Simulation summary

formula  system  functional  remark  mean F-Hf ICOHP for added F bonded to 2 Hf [eV]  mean F-Hf bond order (ICOBI) for added F bonded to 2 Hf
hydroxylated monoclinic HfO2(001), with 7.6 bridging OH per nm², after replacing 7.6 OH per nm² by F  1.05 nm² cell  r2SCAN+rVV10  from a provisional projection  -4.04  0.41